First-principles data

- single Ni atom on freestanding graphene with a double vacancy: r2SCAN+rVV10 (remark: this method missed its lab check) binding strength at the deepest site, measured from the isolated atom (positive if bound) 6.50 eV, relative energy of the deepest site (zero: Ni atom in its bulk) -1.66 eV, energy at the most stable site relative to an adatom on the pristine sheet -5.31 eV